compound; case; functional; remark; fraction of the surface covered by the molecules' van der Waals spheres; diameter of the widest opening [Å]; mean height of the molecules' top atoms above the surface [Å]
a-SiO2 slab with 4.1 surface OH per nm²; inhibitor layer of pyridine (bound by pyridine → pyridine*), 1.45 nm² periodic slab, molecular surface concentration 0.7 nm⁻²; r2SCAN+rVV10; "one patch of a glass that a learned potential made; the slab has a lower form; this layer may not form"; 0.22; 9.9; 1.0